Calculated properties

LaRhSn5 in P4/mmm, neutral Rh on the La site (RhLa), 28-atom supercell, referenced to the pure elements / r2SCAN meta-GGA / energy of formation: 2.4 eV
Ti2WTa2C5 in R-3m, neutral Ta vacancy, 40-atom cell, from the pure elements / PET-OMat-S (machine-learned potential) / energy of formation: 4.5 eV
GeIn2Na2Se6 in Cc, neutral Na on the In site (NaIn) (site 2 of 2), 44-atom supercell, referenced to the pure elements / r2SCAN+D3(BJ)-ATM (remark: doubtful: it includes the strain energy of another functional's geometry) / energy of formation: 2.2 eV
Ag2Ga7Sr3 in C2/m, neutral Ag on the Ga site (AgGa) (site 1 of 3), 36-atom supercell, referenced to the pure elements / HSE06 hybrid DFT (remark: doubtful: it includes the strain energy of another functional's geometry) / energy of formation: 0.4 eV
ordered TaMoS3.5Te0.5 in P3m1, neutral Ta on the Mo site (TaMo) (site 2 of 2), 36-atom supercell, referenced to the pure elements / r2SCAN+D3(BJ) / energy of formation: -0.7 eV
AgAlRuTi in I-4m2, neutral Ag on the Ti site (AgTi), 36-atom supercell, referenced to the pure elements / r2SCAN+SOC / energy of formation: 0.6 eV
CaO6Ta2 in C2/m, neutral Ta on the Ca site (TaCa), 36-atom supercell, referenced to the pure elements / r2SCAN meta-GGA / energy of formation: 6.1 eV
RuS, neutral Ru vacancy defect (VRu) in a sheet, supercell size: 36 atoms, chemical potential limit: Ru-rich / vdW-DF3-opt2 (remark: doubtful: it includes the strain energy of another functional's geometry) / energy of formation: 0.6 eV
TaVPt14 in P4/mmm, neutral V-on-Pt antisite (site 5 of 5), 32-atom cell, from the pure elements / SevenNet-l3i5 (machine-learned potential) / energy of formation: -1.3 eV
Rh2ZnB in P21/m, neutral B vacancy, 32-atom cell, from the pure elements / r2SCAN+SOC (remark: doubtful: it includes the strain energy of another functional's geometry) / energy of formation: 1.8 eV
GaMg6Sn in P4/mmm, neutral Ga on the Mg site (GaMg) (next to 4 Ga and 8 Mg), 32-atom supercell, referenced to the pure elements / PET-OMat-S (machine-learned potential) / energy of formation: -0.2 eV
Cu2In in Fd-3m, neutral B interstitial, 24-atom cell, In-rich / PET-MAD-S 1.6 (machine-learned potential) / energy of formation: 2.4 eV